First-principles data

Calculations on tetragonal Mn<sub>2</sub>CoInC (space group P4/mmm) with r²SCAN yield a colour parameter L* of 69, a CIE 1976 a* coordinate of 5, a b* value of -1 and a chroma in the CIE L*a*b* colour space of 5.

Calculations on tetragonal Ca<sub>2</sub>IrGe<sub>2</sub> (space group P4/mbm) with r²SCAN yield a colour parameter L* of 71, a CIE 1976 a* coordinate of 1, a b* value of 3 and a chroma in the CIE L*a*b* colour space of 3.

With r²SCAN, we obtain for hexagonal La<sub>7</sub>Ir<sub>3</sub> (space group P6<sub>3</sub>mc) a colour parameter L* of 77, a CIE 1976 a* coordinate of 0.00, a b* value of 4 and a chroma in the CIE L*a*b* colour space of 4.

Calculations on orthorhombic La<sub>8</sub>InAl<sub>2</sub> (space group Immm) with r²SCAN yield a colour parameter L* of 85, a CIE 1976 a* coordinate of 0.00, a b* value of 1 and a chroma in the CIE L*a*b* colour space of 1.

With r²SCAN, we obtain for tetragonal Ca<sub>2</sub>MgPd<sub>3</sub>Sb<sub>4</sub> (space group P-4m2) a colour parameter L* of 65, a CIE 1976 a* coordinate of 0.00, a b* value of -5 and a chroma in the CIE L*a*b* colour space of 5.

Calculations on TiIrPdAl (space group I-4m2) with r²SCAN yield a colour parameter L* of 76, a CIE 1976 a* coordinate of 1, a b* value of -2 and a chroma in the CIE L*a*b* colour space of 2.

Calculations on orthorhombic La<sub>2</sub>Pd<sub>3</sub>Ga<sub>5</sub> (space group Ibam) with r²SCAN yield a colour parameter L* of 75, a CIE 1976 a* coordinate of 2, a b* value of 4 and a chroma in the CIE L*a*b* colour space of 4.

With r²SCAN, we obtain for orthorhombic PdSn<sub>3</sub> (space group Cmce) a colour parameter L* of 87, a CIE 1976 a* coordinate of -1, a b* value of 0.00 and a chroma in the CIE L*a*b* colour space of 1.

With r²SCAN, we obtain for Ta6Ru5Pd (space group Immm) a colour parameter L* of 79, a CIE 1976 a* coordinate of 1, a b* value of -2 and a chroma in the CIE L*a*b* colour space of 2.

Calculations on tetragonal Nb<sub>2</sub>CrRu (space group P4/mmm) with r²SCAN yield a colour parameter L* of 82, a CIE 1976 a* coordinate of 2, a b* value of 5 and a chroma in the CIE L*a*b* colour space of 5.

With r²SCAN, we obtain for orthorhombic ZrNiSb (space group Pnma) a colour parameter L* of 75, a CIE 1976 a* coordinate of 0.00, a b* value of 3 and a chroma in the CIE L*a*b* colour space of 3.

Calculations on orthorhombic La<sub>2</sub>PdPt (space group Amm2) with r²SCAN yield a colour parameter L* of 73, a CIE 1976 a* coordinate of 6, a b* value of 2 and a chroma in the CIE L*a*b* colour space of 7.